DFT results

Crystal; Case; Theory; Remark; Reaction energy of ligand uptake [eV]
α-AlF₃(112̄0) surface; reaction AlH* + F* + H2(g) → AlH2* + HF(g) at a top Al atom (originally bonded to 5 F), 1.39 nm² cell; RPBE//r²SCAN+rVV10; not checked against measurements; 1.86